Rb2LuGaBr5Cl (space group No. 1) by HSE06 -> formation enthalpy -1.8 eV per atom
LuBi2O4Cl (space group No. 123) by r2SCAN+D3(BJ)-ATM -> formation enthalpy -2.3 eV per atom